{"formula": "amorphous Sb–Te (31 at.% Sb and 69 at.% Te)", "xc": "r²SCAN with HSE06's shift", "remark": "a learned potential made the glass", "refractive index at 1550 nm": 5.055}
{"formula": "amorphous Ge–Sb–Te–S (15 at.% Ge, 22 at.% Sb, 13 at.% Te and 50 at.% S)", "xc": "r²SCAN with HSE06's shift", "remark": "a learned potential made the glass", "refractive index at 1550 nm": 2.811}
{"formula": "amorphous Ag–Ge–Te–Se (10 at.% Ag, 26 at.% Ge, 27 at.% Te and 37 at.% Se)", "xc": "r²SCAN with HSE06's shift", "remark": "a learned potential made the glass", "refractive index at 1550 nm": 3.716}
{"formula": "amorphous Sb–Se (46 at.% Sb and 54 at.% Se)", "xc": "r²SCAN with HSE06's shift", "remark": "a learned potential made the glass", "refractive index at 1550 nm": 3.748}
{"formula": "amorphous Ge–As–Sb–Te (20 at.% Ge, 26 at.% As, 24 at.% Sb and 30 at.% Te)", "xc": "r²SCAN with HSE06's shift", "remark": "a learned potential made the glass", "refractive index at 1550 nm": 4.817}
{"formula": "amorphous Ge–Sb–S (35 at.% Ge, 15 at.% Sb and 50 at.% S)", "xc": "r²SCAN with HSE06's shift", "remark": "a learned potential made the glass", "refractive index at 1550 nm": 3.014}
{"formula": "amorphous Ge–Sb–Se (10 at.% Ge, 46 at.% Sb and 44 at.% Se)", "xc": "r²SCAN with HSE06's shift", "remark": "a learned potential made the glass", "refractive index at 1550 nm": 4.211}
{"formula": "amorphous GaGeS (atomic ratio Ga:Ge:S = 20:50:30)", "xc": "r²SCAN with HSE06's shift", "remark": "a learned potential made the glass", "refractive index at 1550 nm": 3.978}
{"formula": "amorphous Ge–Sb–Se (24 at.% Ge, 20 at.% Sb and 56 at.% Se)", "xc": "r²SCAN with HSE06's shift", "remark": "a learned potential made the glass", "refractive index at 1550 nm": 3.155}
{"formula": "amorphous Sb9Te53S38", "xc": "r²SCAN with HSE06's shift", "remark": "a learned potential made the glass", "refractive index at 1550 nm": 4.150}
{"formula": "amorphous Ge–Te–S (16 at.% Ge, 34 at.% Te and 50 at.% S)", "xc": "r²SCAN with HSE06's shift", "remark": "a learned potential made the glass", "refractive index at 1550 nm": 2.978}
{"formula": "amorphous GeSbTe (atomic ratio Ge:Sb:Te = 10:50:40)", "xc": "r²SCAN with HSE06's shift", "remark": "a learned potential made the glass", "refractive index at 1550 nm": 5.568}
{"formula": "amorphous Ge–As–Se–S (6 at.% Ge, 9 at.% As, 72 at.% Se and 13 at.% S)", "xc": "r²SCAN with HSE06's shift", "remark": "a learned potential made the glass", "refractive index at 1550 nm": 2.549}
{"formula": "amorphous Ge–Te–Se (48 at.% Ge, 5 at.% Te and 47 at.% Se)", "xc": "r²SCAN with HSE06's shift", "remark": "a learned potential made the glass", "refractive index at 1550 nm": 3.540}
{"formula": "amorphous In–Ge–Se (11 at.% In, 23 at.% Ge and 66 at.% Se)", "xc": "r²SCAN with HSE06's shift", "remark": "a learned potential made the glass", "refractive index at 1550 nm": 2.534}
{"formula": "amorphous Ge–Sb–Se–S (17 at.% Ge, 23 at.% Sb, 40 at.% Se and 20 at.% S)", "xc": "r²SCAN with HSE06's shift", "remark": "a learned potential made the glass", "refractive index at 1550 nm": 2.927}